Task: estimate the TASK result for Fe substituting for Al in AlGaP2 (space group P-4m2) (25% Fe) (remark: doubtful: the moment doesn't fit the electron count, so bands are partly filled on this k-mesh).
Answer: net spin magnetisation per cell 4.505 μB and largest on-site spin moment 3.236 μB

Task: estimate the DFT-PBE result for a neutral Si vacancy in zinc-blende SiGe (space group F-43m) (32-atom cell) (remark: doubtful: the moment doesn't fit the electron count, so bands are partly filled on this k-mesh).
Answer: net spin magnetisation per cell 0.665 μB and largest on-site spin moment 0.046 μB

Task: estimate the DFT-PBEsol result for a neutral Ta vacancy in TaNbO5 (space group P21/m) (28-atom cell).
Answer: net spin magnetisation per cell 5 μB and largest on-site spin moment 0.610 μB

Q: What does DFT (LDA) give for a neutral $\mathrm{Se_{Ga}}$ center (next to 1 Ga and 3 Se) in ordered GaSe$_{0.5}$S$_{0.5}$ (space group P6$_3$mc) (biaxial ε$_∥$ = -1.5% on (0001), 32 atoms/cell) (remark: doubtful)?
A: The net spin magnetisation per cell is 0.058 μB and the largest on-site spin moment is 0.007 μB.

Q: What does DFT-PBE give for a neutral $\mathrm{F_{i}}$ center in ordered CuAl$_{0.5}$Ga$_{0.5}$S$_2$ (space group P$\bar{3}$m1) (supercell of 32 atoms)?
A: The net spin magnetisation per cell is 0.984 μB and the largest on-site spin moment is 0.183 μB.

Task: estimate the DFT-PBEsol result for a neutral $\mathrm{V_{F}}$ center in barium hexafluoroplumbate (BaPbF$_6$) (space group R$\bar{3}$m) (biaxial ε$_∥$ = +1.6% on (0001), 24 atoms/cell).
Answer: net spin magnetisation per cell 1 μB and largest on-site spin moment 0.135 μB

Task: estimate the DFT-PBE result for a neutral $\mathrm{V_{N}}$ center in willemite-II silicon nitride (space group I$\bar{4}$3d) (supercell of 28 atoms).
Answer: net spin magnetisation per cell 1 μB and largest on-site spin moment 0.266 μB

Task: estimate the DFT-PBEsol result for Cd substituting for In (next to 1 As and 3 Sb) in In3PAsSb (space group P3m1) (1 in 12) (remark: doubtful: the moment doesn't fit the electron count, so bands are partly filled on this k-mesh).
Answer: net spin magnetisation per cell 0.635 μB and largest on-site spin moment 0.070 μB

Q: What does DFT-PBE give for a $\mathrm{Al_{Si}}$ center in alpha-quartz silica (1 in every 9 substituted)?
A: The net spin magnetisation per cell is 1 μB and the largest on-site spin moment is 0.166 μB.

Task: estimate the DFT-PBEsol result for a neutral $\mathrm{V_{O}}$ center in magnesium chromite (MgCr$_2$O$_4$) (space group I4$_1$/amd) (supercell of 28 atoms).
Answer: net spin magnetisation per cell 0.000 μB and largest on-site spin moment 2.786 μB

Q: What does PW91 give for a neutral $\mathrm{V_{Zn}}$ center in cubic zinc sulphide (supercell of 32 atoms) (remark: doubtful: the moment doesn't fit the electron count, so bands are partly filled on this k-mesh)?
A: The net spin magnetisation per cell is 0.889 μB and the largest on-site spin moment is 0.151 μB.

Q: What does PBE+D3(BJ) give for a neutral $\mathrm{P_{i}}$ center in Al$_2$As$_2$GaP (space group Pm) (supercell of 24 atoms) (remark: doubtful: the moment doesn't fit the electron count, so bands are partly filled on this k-mesh)?
A: The net spin magnetisation per cell is 0.619 μB and the largest on-site spin moment is 0.079 μB.

Q: What does PBE+D3(BJ) give for Hf4S5ClSe2 (space group P3m1) (far pair) (remark: doubtful: the moment doesn't fit the electron count, so bands are partly filled on this k-mesh)?
A: The net spin magnetisation per cell is 0.665 μB and the largest on-site spin moment is 0.040 μB.

Q: What does PBE+D3(BJ) give for a $\mathrm{Co_{In}}$ center (next to 1 Ga and 3 Se) in ordered In$_{0.5}$Ga$_{0.5}$S$_{0.25}$Se$_{0.75}$ (space group P3m1) (1 in every 8 substituted)?
A: The net spin magnetisation per cell is 2 μB and the largest on-site spin moment is 1.698 μB.

Task: estimate the DFT-r2SCAN result for a neutral $\mathrm{V_{Li}}$ center in Li$_2$Mn$_3$NbO$_8$ (space group C2/m) (supercell of 28 atoms).
Answer: net spin magnetisation per cell 7 μB and largest on-site spin moment 3.315 μB

Task: estimate the DFT-PBEsol result for a neutral $\mathrm{V_{O}}$ center in CsO$_2$Y (space group P6$_3$/mmc) (supercell of 32 atoms) (remark: doubtful).
Answer: net spin magnetisation per cell 0.341 μB and largest on-site spin moment 0.037 μB

Q: What does DFT-PBE give for a $\mathrm{Bi_{Ti}}$ center in La$_2$O$_6$PbTi (space group R$\bar{3}$) (1 in every 4 substituted) (remark: doubtful)?
A: The net spin magnetisation per cell is 0.407 μB and the largest on-site spin moment is 0.044 μB.

Q: What does DFT-r2SCAN give for a neutral $\mathrm{V_{Ca}}$ center in CaCuF$_4$ (space group I4/mcm) (supercell of 24 atoms)?
A: The net spin magnetisation per cell is 2 μB and the largest on-site spin moment is 0.434 μB.

Task: estimate the DFT-r2SCAN result for a $\mathrm{B_{Si}}$ center (site 1 of 3) in ordered Sn$_{1.5}$Si$_{1.5}$N$_4$ (space group Pm) (1 in every 6 substituted).
Answer: net spin magnetisation per cell 1 μB and largest on-site spin moment 0.254 μB

Task: estimate the rVV10 result for a Fe dopant on a Ru site (Fe_Ru) in Br₃Cl₃Ru₂ (space group Amm2) (1 of 8 replaced).
Answer: net spin magnetisation per cell 2.766 μB and largest on-site spin moment 3.503 μB

Q: What does DFT (LDA) give for a $\mathrm{Sn_{Al}}$ center in α-copper(I) tetrachloroaluminate (1 in every 4 substituted)?
A: The net spin magnetisation per cell is 0.960 μB and the largest on-site spin moment is 0.183 μB.

Q: What does r2SCAN+D3(BJ) give for a neutral $\mathrm{V_{K}}$ center (site 2 of 2) in dipotassium tungstate (K$_2$WO$_4$) (space group C2/m) (supercell of 28 atoms)?
A: The net spin magnetisation per cell is 1 μB and the largest on-site spin moment is 0.143 μB.

Q: What does DFT-PBE give for a $\mathrm{N_{O}}$ center (site 1 of 2) in ordered Ge$_{0.5}$Si$_{0.5}$O$_2$ (space group C222$_1$) (dopant: N, 6.25%)?
A: The net spin magnetisation per cell is 1 μB and the largest on-site spin moment is 0.564 μB.

Q: What does mBJ give for a $\mathrm{Se_{Cl}}$ center in corderoite (Cl$_2$Hg$_3$S$_2$) (dopant: Se, 25%)?
A: The net spin magnetisation per cell is 1 μB and the largest on-site spin moment is 0.533 μB.

Task: estimate the DFT-PBEsol result for a neutral $\mathrm{V_{P}}$ center in ordered Ga$_{0.5}$Al$_{0.5}$Sb$_{0.25}$P$_{0.25}$As$_{0.5}$ (space group Fmm2) (supercell of 32 atoms) (remark: doubtful).
Answer: net spin magnetisation per cell 0.257 μB and largest on-site spin moment 0.013 μB

Task: estimate the PBE+D3(BJ) result for Bi substituting for Se in W2Mo2S7Se (space group P3m1) (1 in 4) (remark: doubtful: the moment doesn't fit the electron count, so bands are partly filled on this k-mesh).
Answer: net spin magnetisation per cell 0.622 μB and largest on-site spin moment 0.085 μB

Q: What does DFT-HSE06 give for a $\mathrm{Li_{Cd}}$ center (site 1 of 2) in ordered Mg$_{0.25}$Cd$_{0.5}$Zn$_{0.25}$O (space group P3m1) (1 in every 8 substituted) (remark: doubtful: differences from other cells or methods may come from unequal k-meshes, smearings or other settings)?
A: The net spin magnetisation per cell is 0.000 μB and the largest on-site spin moment is 0.109 μB.

Task: estimate the DFT-PBEsol result for a neutral Zn vacancy (site 3 of 5) in CaZn5O6 (space group P3m1) (36-atom cell) (remark: doubtful: the moment doesn't fit the electron count, so bands are partly filled on this k-mesh).
Answer: net spin magnetisation per cell 1.743 μB and largest on-site spin moment 0.319 μB

Q: What does DFT-PBE give for a $\mathrm{Hf_{Sc}}$ center in scandium oxysulfide (Sc$_2$O$_2$S) (space group P6$_3$/mmc) (1 in every 12 substituted) (remark: doubtful)?
A: The net spin magnetisation per cell is 0.000 μB and the largest on-site spin moment is 0.000 μB.

Task: estimate the DFT-r2SCAN result for a neutral N interstitial in Sc2In2GaN5 (space group R3m) (30-atom cell).
Answer: net spin magnetisation per cell 1 μB and largest on-site spin moment 0.236 μB

Task: estimate the LAK result for a neutral In vacancy (next to 4 P) in In3Ga2P3As2 (space group Cm) (30-atom cell).
Answer: net spin magnetisation per cell 1 μB and largest on-site spin moment 0.333 μB

Task: estimate the DFT-PBEsol result for Si substituting for Al in La2FeAlO6 (space group R-3) (1 in 4).
Answer: net spin magnetisation per cell 15 μB and largest on-site spin moment 3.828 μB